PBE+U gives BaNiFeF7 in C2 a formation energy of -3.05 eV/atom. RPBE predicts that Mg2Cd2Zn3O7 in R3m has a formation energy of -1.65 eV/atom. r²SCAN predicts that In5P2As3 in R3m has a formation energy of -0.38 eV/atom. LDA predicts that VPtNi in Pmmm (remark: doubtful: it includes the strain energy of another functional's geometry) has a formation energy of -0.44 eV/atom. r²SCAN gives Zn3Sb2P4 in P-43m a formation energy of 0.19 eV/atom. PBE gives Ag5CuSn2 in Pmm2 (remark: doubtful: it includes the strain energy of another functional's geometry) a formation energy of 0.05 eV/atom. PBEsol predicts that RuGeO4 in Cmmm (remark: doubtful: it includes the strain energy of another functional's geometry) has a formation energy of -1.36 eV/atom. PBE predicts that AlIn3PAs3 in Amm2 has a formation energy of -0.29 eV/atom. r²SCAN predicts that LaNbC2 in R-3m (remark: doubtful: it includes the strain energy of another functional's geometry) has a formation energy of -0.28 eV/atom. rev-vdW-DF2 predicts that Cu2PbSnS5 in P3m1 has a formation energy of -0.29 eV/atom. PET-OMat-S (machine-learned potential) gives Cs2MnNiI6 in P-3m1 a formation energy of -0.93 eV/atom. r²SCAN predicts that MoTi4V2N7 in R3m (remark: doubtful: it includes the strain energy of another functional's geometry) has a formation energy of -1.48 eV/atom. r2SCAN+D4 predicts that HgBe7Te8 in Pm (remark: doubtful: it includes the strain energy of another functional's geometry) has a formation energy of -0.40 eV/atom. PET-OMat-S (machine-learned potential) predicts that K2CuP in Cmcm has a formation energy of -0.35 eV/atom. PET-OMat-S (machine-learned potential) predicts that FeCoPdNi in Pmmm has a formation energy of -0.03 eV/atom. PBEsol+D3(BJ) gives Mg3ZnSi2O8 in R-3m a formation energy of -2.74 eV/atom. r²SCAN predicts that BaSbPO2 in P4/mmm has a formation energy of -1.21 eV/atom. r²SCAN predicts that BAlAsSb in Pmm2 (remark: doubtful: it includes the strain energy of another functional's geometry) has a formation energy of 0.09 eV/atom. PBEsol gives Al2PSb in R3m a formation energy of -0.26 eV/atom. PBE predicts that NbRu2Ir in Fm-3m has a formation energy of 0.14 eV/atom. rVV10 predicts that Cd4S2TeSe in P4mm has a formation energy of -0.47 eV/atom. PBE predicts that SiGe in I-4m2 has a formation energy of 0.32 eV/atom. PBEsol gives B2 LaHg a formation energy of -0.55 eV/atom. PBE+D3(BJ) gives Bi3SbSe3Te3 in Pm a formation energy of -0.26 eV/atom.